[r2SCAN] Y4AgHg3 (space group Im-3m, No. 229), neutral missing mercury atom (v_Hg): total magnetic moment change ΔM upon vacancy formation = 0.00 Bohr magnetons
[r2SCAN+rVV10] BaLa2O4 (space group R-3m): formation energy per atom = -3.48 eV per atom
[HSE06] ZnAl3GeN5 (space group P21): mean atomic volume = 10.8 Å³/atom
[HSE06+D3] ZnAl2Te4 (space group Pnma, No. 62): mean atomic volume = 29.1 Å³/atom